First-principles data

FeCo5 [P4/mmm, #123], (110) surface, 6.9 Å slab | r2SCAN | work function: 4.43 eV
KAg2PSe4 [I-42m, #121], Sb_P defect, site fraction 1/4 | DSH | theoretical largest energy gap near the Fermi level: 1.631 eV | theoretical ε(lowest unoccupied) − ε(highest occupied): 1.631 eV
KAs [P212121, #19], (001) surface, 5.8 Å slab | HISS | theoretical minimum direct energy gap: 1.491 eV
BiInTe3 [P-1], neutral Te vacancy (next to 1 In), 30-atom cell, from the pure elements | MS1 (remark: doubtful: it includes the strain energy of another functional's geometry) | E_f: 0.52 eV
Co2Ag2Cu3 [Cm, #8], Pb_Ag defect (next to 4 Ag, 5 Co and 3 Cu), site fraction 1/10 | BLYP | density of electronic states g(E) within roughly 0.4 eV on either side of the Fermi level: 0.709 states/eV per atom | spin polarization around the Fermi energy: -56.12 % | net spin magnetic moment per cell: 14.8 μ_B | maximum atom-resolved spin moment: 1.552 μ_B
La2FeZnC [P4/mmm, #123], Ni_Zn defect, site fraction 1/6 | MGGAC (remark: doubtful) | net spin magnetic moment per cell: 8.257 μ_B
InAl2P3 [Cc, #9] | r2SCAN+D4 | theoretical minimum direct energy gap: 2.133 eV
TaPt3Se6Te2 [P3m1, #156], Pt-site vanadium (site 1 of 3), site fraction 1/9 | r2SCAN+D3(BJ) | maximum atom-resolved spin moment: 1.816 μ_B
RhNiP [P4/nmm, #129], (100) surface, 6.9 Å slab | HISS | theoretical energy gap: 0.00 eV
CsNa2H3 [Immm, #71], (010) surface, 9.5 Å slab | PBEsol | electron affinity χ: 0.80 eV
MoCo3Ni4 [I4/mmm, #139] | PBEsol | compression modulus: 247 GPa
rock-salt plutonium bismuthide, Y_Pu defect, site fraction 1/16 | PBEsol | lattice parameter a: 6.301 angstrom | mean distance between the dopant and its 6 nearest neighbours: 3.146 angstrom | per-atom volume change ΔV/V0: -0.131 %
LaSnO, slab model of the (100) surface, thickness: approx. 10 Å, indexing: ordered cell, substitution: Gd for outermost La | PBEsol | nearest-neighbor distance averaged over all atoms: 2.486 angstrom | separation of the outermost nuclei along the surface normal: 8.035 angstrom | nearest-neighbour separation between a substitutional atom and the host film: 2.148 angstrom
CrGa3 [P42/mnm, #136], Ga_Cr⁰ defect, supercell of 32 atoms, under gallium-rich conditions | WC (remark: doubtful: it includes the strain energy of another functional's geometry) | E_f: 1.40 eV
GaGe2Sb [I-42d], neutral Ge vacancy, 32-atom cell, from the pure elements | WC (remark: doubtful: it includes the strain energy of another functional's geometry) | E_f: 1.23 eV
Fr2MoOCl5 [I4mm], neutral O vacancy, 36-atom cell, from the pure elements | HSE06 (remark: doubtful: it includes the strain energy of another functional's geometry) | E_f: 2.75 eV
Ba3Nb2S7 [I4/mmm, #139], S_i⁰ defect, 24-atom supercell, referenced to the pure elements | MACE-MPA-0 (machine-learned potential) | E_f: 0.46 eV
Hf2Sn2Ge4SO15 [Cm, #8], pair arrangement: intermediate | PET-OMat-S (machine-learned potential) | pair interaction energy E_int (negative values indicate attraction): -0.216 eV
BaS2O [Aea2, #41] | r2SCAN | cell volume per atom: 26.9 Å3/atom
Heusler Co2MnGa, Pd_Mn defect, site fraction 1/8 | LDA (remark: doubtful: it includes the strain energy of another functional's geometry) | energy of substitution: 0.64 eV
Ca2AgZn2P3 [P63/mmc, #194], S_P defect (4-fold site), site fraction 1/18 | LDA (remark: doubtful: it includes the strain energy of another functional's geometry) | energy of substitution: -0.35 eV
Rb2LiRhH6 [P-3m1, #164], (11-20) surface, 11.8 Å slab | r2SCAN+D3(BJ) | electron affinity χ: 1.27 eV
Y2HfN3 [P-3m1, #164], Ta_Hf defect, site fraction 1/4 | r2SCAN | density of electronic states g(E) within roughly 0.4 eV on either side of the Fermi level: 0.216 states/eV per atom
InSbSnS [R3m, #160], (11-20) surface, 4.8 Å slab | HLE16 | electron affinity χ: 4.58 eV